Computed values

gas-phase ion-pair formation e⁻ + In(OiPr)3 → In(OiPr)2⁻ + OiPr⁺ (rearranged) + e⁻ | B2GP-PLYP-D3(BJ)//ωB97X-D3(BJ) (remark: not checked against measurements) | thermodynamic threshold energy at 0 K: 6.15 eV
monolayer SnTe in the SnS structure, at -1% biaxial strain, in a form with the polar displacement turned along the zigzag axis, on the polar form's lattice | r²SCAN+rVV10 (remark: not checked against measurements) | total-energy difference E − E(polar): 5.53 meV per 4-atom cell
gas-phase dissociative ionization e⁻ + AlMe(NEt2) → Al(NEt2)⁺ + CH3 + 2 e⁻ | B2GP-PLYP-D3(BJ)//ωB97X-D3(BJ) (remark: not checked against measurements) | thermodynamic threshold energy at 0 K: 9.21 eV
a free-standing (100) film of 6 cation layers cut from antipolar orthorhombic (Pbca) HfO2, indexed on a 10.0 × 5.2 × 5.0 Å cell, at +1.5% biaxial strain, bare | LDA on r²SCAN+rVV10 geometries (remark: not checked against measurements; it may have no barrier to the lower form; only metastable) | surface energy (mean of both faces, relative to the equally strained crystal): 2.06 J/m^2 | energy difference ΔE relative to the undeformed monoclinic (P21/c) bulk crystal: 649.3 meV per cation | unsigned vacuum potential jump ΔV_vac between opposite faces: 0.00 eV
unsupported c-ZrO₂(111) film (P-43m, 5 cation layers), with 2 H2O taken up on each face per 45 Å² cell | one-shot HSE06 on r²SCAN+rVV10 orbitals and geometries (remark: not checked against measurements; the film left that phase as it relaxed, and what it became depends on the search) | surface excess energy per unit area relative to the parent crystal and gaseous H₂O at 0 K, averaged over both sides: 0.205 J/m^2 | energy with respect to the bulk monoclinic (P21/c) phase and isolated H₂O at 0 K: 184.2 meV per cation
CoSi₂ (fluorite, C1), Σ11 (113)[1-10] symmetric tilt GB, Cu on Si site, substituting for Si 1.5 Å from the boundary plane, one solute atom per 0.94 nm² | r²SCAN (remark: not checked against measurements) | ΔE_seg from a substitutional site in bulk CoSi₂ (negative = attractive): -1.16 eV
β-Si3N4(0001) with 6.0 NH2 and 6.0 NH per nm², surface Si atom (bonded to 3 N, and to F of the adsorbate; 1.4 Å below the adsorbate-free surface's top heavy atom) beside reacted XeF2 (split into Xe (with no bond to the surface), F (with no bond to the surface) and F (on Si)), coverage 0.67 per nm² | HSE06 ΔSCF on r²SCAN+rVV10 geometries (remark: its lab check passed, but had no case like this; other products may be lower) | Si 2p3/2 core ionization energy (relative to the vacuum level of the surface with no adsorbate, calibrated using one experimental peak): 105.63 eV | Si 2p3/2 chemical shift referenced to the substrate's own Si 2p3/2 line: 0.95 eV
LaSi₂ (lanthanum disilicide) (I4₁/amd, No. 141), 0.2 at.% excess Si | RPBE + transition-state theory with r²SCAN vibrations (remark: the same calculation in r2SCAN missed its lab check on diffusion in compounds; leaves out a mechanism that could be faster; a lower path may exist) | activation energy for net-transport (non-tracer) diffusion of whole formula units in the basal plane at 300 °C: 2.78 eV | log10 D of whole formula units (D in cm²/s, net transport, not tracer) at 100 °C, perpendicular to the c axis: -39.6 | log10 D of whole formula units (D in cm²/s, net transport, not tracer) at 300 °C, perpendicular to the c axis: -26.4 | log10 D of whole formula units (D in cm²/s, net transport, not tracer) at 400 °C, perpendicular to the c axis: -22.8
electron-attachment-induced fragmentation of vapor-phase ReO₂F into ReOF⁻ and neutral O | PBE0-D3(BJ)//ωB97X-D3(BJ) (remark: not checked against measurements) | thermodynamic threshold energy at 0 K: 4.63 eV
zb-AlN:Y with Y on 50% of cation sites, stress-free, one quasi-random Al24Y24N48 cell | r²SCAN (remark: not checked against measurements) | a-axis length: 4.804 Å
the product complex of the gas-phase reaction SiCl3(CH2CH2CH3) + Si(OCH3)(OSiH3)3 → SiCl2(OCH3)(CH2CH2CH3) + SiCl(OSiH3)3, singlet; second reactant: a molecular model of a methoxy group; surface modeled: silica | ωB97X-D3(BJ) | ΔS with respect to the free reactants at 298 K and 1 bar: -211.8 J/(mol K) | net charge of the first reactant fragment from Hirshfeld population analysis: 0.04 e
CaTiO₃ perovskite (2 Ta_Ti + 1 Ca vacancy per 8 f.u.), lowest arrangement found, stress-free, space group P1, pseudocubic axes a ≤ b ≤ c | r²SCAN+rVV10 (remark: not checked against measurements; the cell is polar, so this may be a frozen ferroelectric's response; includes local shifts around the defects) | ionic polarization P_ion (nominal charges): 13.7 μC cm⁻²
first transition state in the aqueous oxidation of the Si-Ge bond of Si(GeH3)(OH)2-GeH3 (a cluster model of SiGe) by H2O2 with NH3, 3 further explicit waters, etchant at 1 mol/L, its parts already together, multistep oxidation; at this point: Si-O forms and H transfer | B3LYP-D4/C-PCM | Si–Ge_LG distance (LG: leaving group): 2.394 Å | imaginary frequency magnitude: 782 cm^-1 | forming Si–O bond distance: 2.843 Å | angle between the incoming and leaving groups at the reaction center: 77 °
bare Ru(0001), reaction Ru(tmm)(CO)3 → C7H5O3Ru* + H* (by C-H scission; Ru(tmm)(CO)3 = tricarbonyl(trimethylenemethane)ruthenium) at a full inhibitor layer of HCOOH (bound by HCOOH → CHO2* + ½ H2; 7.6 per nm²), less one molecule per cell,, 1.57 nm² cell, gas at 10 Pa | transition-state theory on rev-vdW-DF2//r²SCAN+rVV10 (remark: not checked against measurements; an unconfirmed saddle; assumes that the H is carried off; the inhibitors move aside, over an unknown barrier; with estimated vibrations) | common logarithm of the net per-site reaction rate in s⁻¹ at 150 °C, competition from other reactions ignored: -14.7 | common logarithm of the net per-site reaction rate in s⁻¹ at 250 °C, competition from other reactions ignored: -12.1 | common logarithm of the net per-site reaction rate in s⁻¹ at 350 °C, competition from other reactions ignored: -10.4
zinc-blende InAs (F-43m), vacancy on As's site, charge +3 | HSE06 (remark: a lower structure may have been missed; this charge state may not be the stable one) | radial distance r from the vacancy site to each of the 4 nearest In atoms: 3.23 Å
MoNBr* → MoBr* + N* on the Mo/N-terminated β-Mo₂N(001) surface | optB88-vdW//rev-vdW-DF2 (remark: this method puts whole depositions too far uphill) | reaction energy for separately adsorbed reactants and products: 0.48 eV